Calculated properties

crystal & system & method & remark & result \\
\hline
the reaction N2O* → NO* + N* on Mo(110) precovered with 2.3 acac per nm² & 1.75 nm² cell, acac: acetylacetonate & harmonic transition-state theory on r2SCAN+rVV10//rev-vdW-DF2 & the same calculation in rev-vdW-DF2 missed its lab check on clean surfaces' barriers; the layer has a lower arrangement that the search missed; the barrier may be too high, as the path starts above the reactants' lowest state; the layer rearranges into a higher form than its reference, and a lower one may exist & log10 of the backward rate constant in s⁻¹ (300 °C, per site at unit coverages) -13.1; log10 of the reaction probability per collision from the gas (300 °C, if the layer doesn't block it) 0.0 \\
the reaction SiI2N(CH3)2* → N(CH3)2* + SiI2* on Mo/Si-terminated tetragonal MoSi2(110) & - & harmonic transition-state theory on rev-vdW-DF2 & this method missed its lab check on barriers; the barrier may be far too high, as the path may not begin at the reactant's lowest pose & log10 of the backward rate constant in s⁻¹ (300 °C, per site at unit coverages) 5.1 \\
the reaction SiClN(C(CH3)(NCH3))(CH3)* → Me-amd* + SiCl* on Sc/Si-terminated ScSi(010) (axes c < a < b) & Me-amd: N,N'-dimethylacetamidinate & harmonic transition-state theory on rev-vdW-DF2 & this method missed its lab check on barriers; a bond is so stretched that an adsorbate may be little more than its pieces; the barrier may be far too high, as the path may not begin at the reactant's lowest pose & log10 of the backward rate constant in s⁻¹ (300 °C, per site at unit coverages) -2.5 \\
the reaction SiH2I2* → SiH2I* + I* on Si-terminated TaSi2(10-12) precovered with 6.5 I per nm² & 1.53 nm² cell & harmonic transition-state theory on RPBE//rev-vdW-DF2 & the surface itself rearranges; the layer rearranges into a higher form than its reference, and a lower one may exist; the barrier may be far too high, as the path may not begin at the reactant's lowest pose; the search may have missed a lower arrangement of the layer & log10 of the backward rate constant in s⁻¹ (300 °C, per site at unit coverages) 7.7 \\
elementary step Ru(CH₃C(O)CHC(CH₂)O)(acac)2* -> Ru(acac)2* + CH₃C(O)CHC(CH₂)O* over Ru(101̄1) & acac: acetylacetonate & harmonic transition-state theory on optB88-vdW//rev-vdW-DF2 & the same calculation in rev-vdW-DF2 missed its lab check on barriers & log10 of the backward rate constant in s⁻¹ (300 °C, per site at unit coverages) -0.6 \\
decomposition of SiF₄* to SiF₃* + F* on Ru/Si-terminated RuSi(110) in the CsCl structure type, preloaded with 14.4 Si/nm² & simulation cell of 0.97 nm² in the surface plane & harmonic transition-state theory on rev-vdW-DF2 & this method missed its lab check on clean surfaces' barriers; the surface itself rearranges & log10 of the backward rate constant in s⁻¹ (300 °C, per site at unit coverages) 1.8 \\
the reaction BH3* + F* → BH2* + HF* on Ir(211) precovered with 12.8 F per nm² & 1.09 nm² cell & harmonic transition-state theory on RPBE//rev-vdW-DF2 & a bond is so stretched that an adsorbate may be little more than its pieces; the layer rearranges into a higher form than its reference, and a lower one may exist; an adsorbed state may be short-lived & log10 of the backward rate constant in s⁻¹ (300 °C, per site at unit coverages) -2.4 \\
surface step Si₃H₈* + Br* → SiH₃SiH₂SiH₂* + HBr* on the Si/Ti-terminated (131) surface of C54 TiSi₂, indexed with a < b < c & - & harmonic transition-state theory on r2SCAN+rVV10//rev-vdW-DF2 & the same calculation in rev-vdW-DF2 missed its lab check on barriers; a bond is so stretched that an adsorbate may be little more than its pieces; the saddle has no imaginary mode on a rigid slab; close to its periodic image, so may depend on the cell's size & log10 of the backward rate constant in s⁻¹ (300 °C, per site at unit coverages) 3.0 \\